{"formula": "gaseous CO", "case": "name: carbon monoxide", "xc": "ωB97M-V//ωB97X-D3(BJ)", "positive-ion energy change on relaxing from the neutral's geometry [eV]": -0.02}
{"formula": "ScAl₇N₈", "sg": "Cm, monoclinic", "case": "ruthenium interstitial, alloy with an ordered atomic arrangement", "xc": "HSE06 hybrid DFT", "remark": "a lower state may be missing; less sure for a partly filled d or f shell; the host's gap may be too narrow; this method missed its lab check", "triple donor level (3+/2+) above E_v [eV]": 0.98, "triple donor level (3+/2+) below E_c [eV]": 4.40, "double donor level (2+/+) above E_v [eV]": 3.27, "double donor level (2+/+) below E_c [eV]": 2.11}
{"formula": "HfCp(NMe2)3 adsorbed on AlN(0001), with NH2 on three in four of the top Al atoms and NH3 on the rest", "case": "coverage 1.00 per nm², intact", "xc": "r2SCAN+rVV10", "remark": "the slab has an unscreened polarization field", "slab deformation energy [eV]": 0.01, "E_def(adsorbate) [eV]": 0.09, "adsorbate-surface interaction energy relative to the deformed fragments [eV]": -0.85, "nonlocal vdW term of the adsorption energy [eV]": -0.64}
{"formula": "the reaction Ni(CH2CHCH2)(Cp)* → Ni(CH2CHCH)(Cp)* + H* on Ni/Si-terminated NiSi(111) precovered with 2.6 Si per nm²", "case": "1.16 nm² cell", "xc": "harmonic transition-state theory on r2SCAN+rVV10//rev-vdW-DF2", "remark": "the same calculation in rev-vdW-DF2 missed its lab check on clean surfaces' barriers; may be too fast, as any rise to the separated fragments isn't counted", "base-10 logarithm of the forward reaction rate constant in s⁻¹ at 200 °C": 3.3, "base-10 logarithm of the forward reaction rate constant in s⁻¹ at 300 °C": 5.1, "base-10 logarithm of the forward reaction rate constant in s⁻¹ at 400 °C": 6.3, "log10 of the reactive sticking coefficient at 300 °C": 0.0}
{"formula": "layered hexagonal (held flat) Al0.75Sc0.25N with Zn on 2.08% of the cation sites and Si on 2.08% of the cation sites", "case": "stress-free, one quasi-random Al34Sc12SiZnN48 cell", "xc": "r2SCAN+rVV10", "remark": "not checked against measurements", "energy relative to the wurtzite phase [meV per formula unit]": 122.4}
{"formula": "gaseous SnClI⁻", "case": "doublet, anion of: chloroiodotin", "xc": "ωB97X-D3(BJ)", "harmonic wavenumber of normal mode 1 of 3 in order of increasing frequency [cm-1]": 76, "harmonic wavenumber of normal mode 2 of 3 in order of increasing frequency [cm-1]": 169, "harmonic wavenumber of normal mode 3 of 3 in order of increasing frequency [cm-1]": 282}
{"formula": "amorphous-phase InGaZnO₄", "case": "metal atom (of those within 4 Å) whose 1s level changes most at interstitial H (charge +1)", "xc": "LAK ΔSCF on r2SCAN geometries", "remark": "not checked against measurements; a learned potential made the glass; without the cell's charged background, about 0.2 eV higher per unit of positive charge; some sites include a lasting rearrangement of the glass", "lower end of the range of In 3d binding-energy shifts ΔE_b at 11 In sites (zero at the In mean of the film without defects) [eV]": -0.22, "In 3d chemical shift with respect to the average In 3d binding energy in the defect-free film, highest of 11 sites where that atom is indium [eV]": 0.63, "avg. ΔBE(In 3d) (7 sites bonded to 5 O, vs. mean In BE of the defect-free film) [eV]": 0.31, "avg. ΔBE(In 3d) (4 sites bonded to 6 O, vs. mean In BE of the defect-free film) [eV]": 0.03}
{"formula": "clean Pt(111)", "case": "reaction [C2H5O]* + Ru(tmm)(CO)3 → [C2H5O]Ru(tmm)(CO)2* + CO (Ru(tmm)(CO)3 = tricarbonyl(trimethylenemethane)ruthenium) at a full inhibitor layer of ethanol (bound by EtOH → C2H5O* + ½ H2; 4.2 per nm²), less one molecule per cell,, 1.67 nm² supercell", "xc": "r2SCAN+rVV10", "reacting Ru-O distance at the transition state [Å]": 2.29, "reacting Ru-C distance at the transition state [Å]": 2.83}
{"formula": "gaseous HfBr(NMe2)3", "case": "name: bromotris(dimethylamido)hafnium", "xc": "r2SCAN-D4//ωB97X-D3(BJ)", "remark": "not checked against measurements; the ion is at best metastable", "anion VDE [eV]": 1.06}
{"formula": "SiO₂(101) (α-cristobalite, single SiOH: 4.9 nm⁻²)", "case": "C atom (in C6H17HfN2; bonded to 3 H and N; 3.2 Å above the adsorbate-free surface's top heavy atom) of the adsorbed product of the step O-Hf(NEtMe)3* + H2 → O-HfH(NEtMe)2* + HNEtMe (earlier: Hf(NEtMe)4 binds at O-H and loses NEtMe as HNEtMe), surface coverage 0.61 nm⁻²", "xc": "HSE06 ΔSCF on r2SCAN+rVV10 geometries", "remark": "not checked against measurements; the product may have lower forms", "C 1s core-level shift relative to C bonded to 3 H and one N in gas-phase Hf(NEtMe)4 [eV]": 0.44}
{"formula": "the gas-phase reaction GaH → Ga + H", "xc": "a collision-limit estimate on CCSD(T)//PBE0-D3(BJ)", "remark": "not checked against measurements", "maximum possible log10 k∞ at 200 °C, k∞ in s⁻¹": -15.2, "maximum possible log10 k∞ at 300 °C, k∞ in s⁻¹": -9.9, "maximum possible log10 k∞ at 400 °C, k∞ in s⁻¹": -6.2}
{"formula": "polar orthorhombic (Pca21) Hf0.5Zr0.5O2 with N on 3.12% of the anion sites and compensating vacancies on 1.56% of the O sites", "case": "(001) film at +2% biaxial strain, one quasi-random Hf16Zr16O61N2 cell", "xc": "r2SCAN meta-GGA", "remark": "not checked against measurements", "a-axis lattice parameter [Å]": 5.368, "b-axis lattice constant [Å]": 5.154, "lattice constant c [Å]": 5.039}
{"formula": "pristine TiN(100)", "case": "bis(ethylbenzene)molybdenum adsorbed on a full inhibitor layer of bis(dimethylamino)dimethylsilane (bound by SiMe2(NMe2)2 → SiC4H12N* + C2H6N*; 1.1 per nm²), less one molecule per cell,, 1.78 nm² supercell", "xc": "r2SCAN+rVV10", "remark": "not checked against measurements; a structure isn't fully relaxed", "E_ads of the molecule (negative = bound) [eV]": -0.85}
{"formula": "gaseous IrH2F", "case": "name: fluorodihydridoiridium", "xc": "ωB97M-V without VV10//ωB97X-D3(BJ)", "dipole moment μ [D]": 2.80}
{"formula": "Pmmn Cu3Al(100) with a flat, clean surface", "case": "92 Å² surface cell, with the a axis shorter than b", "xc": "r2SCAN + Boltzmann transport", "remark": "this method missed its lab check on pure metals", "drift-momentum loss fraction 1 − p on electron scattering (specular = 0)": 0.105, "excess resistivity × film thickness per surface, thick-film limit, mean over current directions [μΩ cm nm]": 1.76, "resistivity size-effect coefficient per surface, Δρ × t, thick-film limit, transport along [001] [μΩ cm nm]": 1.38, "resistivity size-effect coefficient per surface, Δρ × t, thick-film limit, transport along [010] [μΩ cm nm]": 2.14, "pre-relaxation diffuseness 1 - p of electron scattering (0 if perfectly specular)": 0.104, "slope of film resistivity versus inverse thickness per surface, thick-film limit, if surface scattering were fully diffuse [μΩ cm nm]": 16.73}
{"formula": "monoclinic HfO2", "sg": "P21/c", "case": "P on O's site, charge -1, on the O site with 3 Hf at 2.04 to 2.14 Å, atom: O with 3 Hf at 2.07 to 2.16 Å and 1 O at 2.67 Å, 2.7 Å from the defect", "xc": "HSE06 ΔSCF on r2SCAN geometries", "remark": "such values missed their lab check", "oxygen 1s core-electron binding energy minus its value at the same site in the defect-free lattice [eV]": -0.65, "O 1s core-level binding energy shift relative to the average over O sites in the perfect crystal [eV]": -0.91}
{"formula": "amorphous Al2O3 on amorphous In3GaZn2O8", "case": "Zn atom (bonded to 4 O at 1.92 to 2.02 Å; 2.5 Å from the defect's centre; 0.4 Å into the amorphous In3GaZn2O8 from the interface) at an O vacancy with added NH (charge +3; spin moment 1 μB; 1.0 Å into the amorphous In3GaZn2O8 from the interface) in a stack", "xc": "HSE06 ΔSCF", "remark": "atoms' shifts narrowly missed their lab check; one small model of the interface; the mean of any spin-split line; includes a wider rearrangement of the stack; atoms move off their sites", "ΔBE(Zn 2p) vs. the interior mean of defect-free amorphous In₃GaZn₂O₈ [eV]": 1.35}
{"formula": "vacancy-compensated Sc-doped Hf₀.₅Zr₀.₅O₂ (monoclinic, P21/c) with 6.25% Sc on cation sites and 1.56% vacancies on O sites", "case": "-1% biaxial strain relative to the polar phase's (001) plane, lowest-energy orientation for this phase, one Hf₁₅Zr₁₅Sc₂O₆₃ SQS cell", "xc": "r2SCAN+rVV10", "O effective coordination number": 3.4, "average bond length l_av of O [Å]": 2.121}
{"formula": "cleavage of Ni(PF₃)₄* into Ni(PF₃)₃* and PF₃* on δ-Ni₂Si(100) terminated by Ni (axis convention b < a < c)", "xc": "r2SCAN+rVV10//rev-vdW-DF2", "remark": "the same calculation in rev-vdW-DF2 missed its lab check; the barrier may be too low, as DFT didn't follow the whole path; no saddle, as the path falls straight to the products; a reactant or product has no intact minimum; the top lies below the separated reactants or products", "E_max(proposed path) − E(adsorbed reactant) [eV]": -0.13, "apparent barrier along the proposed path, referenced to the gas-phase reactant [eV]": -0.96}
{"formula": "thermal ALD of RhAl on Al/Rh-terminated RhAl(110) from RhH(PF3)4, then Al(CH3)3, then H2", "case": "doses: 10 Pa for 2 s then 100 Pa for 10 s then 100 Pa for 10 s, with 5 s purges", "xc": "a mean-field microkinetic model on RPBE//rev-vdW-DF2 (worse than guessing on published processes)", "remark": "this model missed its lab check; growth from the precursor alone may be false; the cycles deposit an excess of the co-reactant's metal, with solid C favoured", "net Al GPC at 400 °C [atoms/nm²]": 1.4, "net Rh GPC at 400 °C [atoms/nm²]": 0.00}
{"formula": "amorphous indium gallium oxide with an atomic In:Ga ratio of 1:1", "case": "O atom (bonded to 2 In and 2 Ga at 1.95 to 2.65 Å), quenched, defect-free, sample ID 1", "xc": "HSE06 on r2SCAN geometries", "remark": "such values missed their lab check; a learned potential made the glass", "C_Q(¹⁷O) [MHz]": 3.53}
{"formula": "wurtzite gallium mononitride", "case": "gallium-on-nitrogen antisite, charge -1, spin 1/2, about Cs symmetry, nucleus: Ga with 4 N at 1.92 to 1.96 Å, 4.99 Å from the atom with the most spin, mean of 2 alike", "xc": "HSE06 hybrid DFT", "remark": "the isotropic part lacks core polarization", "⁶⁹Ga A-tensor eigenvalue of least magnitude [MHz]": 32.4, "intermediate-magnitude principal value of the ⁶⁹Ga hyperfine tensor [MHz]": 33.0, "principal value of A(⁶⁹Ga) with the greatest magnitude [MHz]": 41.1}
{"formula": "a-TiO₂ with a surface OH coverage of 4.1 per nm²", "case": "reaction O-[C3H9Si]* + HfCl4 → O-HfCl3* + [C3H9Si]Cl at a full inhibitor layer of (dimethylamino)trimethylsilane (bound by SiMe3(NMe2) + H* → SiC3H9* + C2H7N; 3.4 per nm²), less one molecule per cell,, 1.46 nm² periodic slab, gas held at 10 Pa", "xc": "transition-state theory on HSE06-D3(BJ)//r2SCAN+rVV10", "remark": "not checked against measurements; one patch of a glass that a learned potential made; with estimated vibrations", "base-10 logarithm of the unimolecular rate constant from the adsorbed state in s⁻¹ at 250 °C": -4.4}
{"formula": "RuO₄* on O-precovered Ru(0001), 9.8 O nm⁻²", "case": "surface cell area 1.02 nm²", "xc": "optB88-vdW//rev-vdW-DF2", "remark": "the same calculation in rev-vdW-DF2 missed its lab check on clean surfaces", "adsorption energy E_ads (negative = bound) [eV]": -2.33}
{"formula": "aqueous oxidation of the Si-Ge bond of Si(GeH3)(OH)2-GeH3 (a cluster model of SiGe) by peracetic acid with HF", "case": "3 additional explicit water molecules, 1 M preassociated etchant, stepwise oxidation", "xc": "B3LYP-D4/C-PCM", "remark": "this method missed its lab check; ωB97M-V's barriers for Ge and SiGe are far above those from measured etch rates", "Gibbs free energy at 25 °C of the upper point relative to the lower point (points taken from the ωB97M-V barrier) [kJ mol⁻¹]": 67.8}
{"formula": "isolated neutral Xe–Bi atom pair", "case": "lowest electronic state found, relative to the separated-atom limit", "xc": "scalar-relativistic PBE0", "remark": "not checked against measurements; lacks spin-orbit coupling, which matters here", "interaction energy at a separation of 2 Å [eV]": 11.27, "interaction energy at a separation of 2.2 Å [eV]": 5.874, "interaction energy at a separation of 2.4 Å [eV]": 3.216, "interaction energy at a separation of 2.6 Å [eV]": 1.969, "interaction energy at a separation of 2.8 Å [eV]": 1.437, "interaction energy at a separation of 3 Å [eV]": 0.814}
{"formula": "platinum atom replacing molybdenum in a free-standing 2H-MoTe₂ monolayer", "xc": "HSE06 hybrid DFT", "stable charge state at midgap Fermi level [e]": 0.00, "largest stable q (signed) [e]": 1, "minimum stable charge state [e]": -1}
{"formula": "an isolated pair of neutral Cl and Re atoms", "case": "lowest electronic state found, relative to the separate atoms", "xc": "scalar-relativistic CCSD(T)", "remark": "not checked against measurements; lacks spin-orbit coupling, which matters here", "interaction energy at a separation of 1 Å [eV]": 132.6, "interaction energy at a separation of 1.1 Å [eV]": 83.57, "interaction energy at a separation of 1.2 Å [eV]": 52.56, "interaction energy at a separation of 1.3 Å [eV]": 32.96, "interaction energy at a separation of 1.4 Å [eV]": 20.37, "interaction energy at a separation of 1.5 Å [eV]": 11.99}
{"formula": "splitting of surface-bound SiH₃N(C(CH₃)(NCH₃))(CH₃) into surface-bound SiH₂N(C(CH₃)(NCH₃))(CH₃) and one hydrogen adatom on the (111) face of copper", "xc": "RPBE//rev-vdW-DF2", "remark": "not checked against measurements", "energy change of the surface reaction, each species adsorbed on its own [eV]": -0.74}
{"formula": "gas-phase dissociative electron attachment e⁻ + BMe2F → BMeF + CH3⁻", "xc": "B2GP-PLYP-D3(BJ)//ωB97X-D3(BJ)", "remark": "not checked against measurements", "thermochemical threshold E_th(0 K) [eV]": 4.48}
{"formula": "Al(CH3CH(CH2)CH3)F adsorbed on Al-terminated γ-TiAl(110)", "xc": "rev-vdW-DF2", "net atoms-in-molecules (AIM) charge of the adsorbate [e]": -0.62, "ΔΦ_ads at an area of 1.37 nm² per adsorbate [eV]": -0.05, "highest harmonic vibrational frequency of the adsorbate [cm-1]": 3001}
{"formula": "adsorbed Si atom on C49 HfSi₂(021) with Si termination", "case": "surface reconstruction not considered", "xc": "r2SCAN meta-GGA", "remark": "this method missed its lab check on pure metals' adatoms; another, rearranged cut of this plane is lower; this ideal face wouldn't be stable in equilibrium", "activation energy for migration along [100] [eV]": 0.35, "ΔE_mig (∥ [100], relative to lowest metastable state on path) [eV]": 0.08}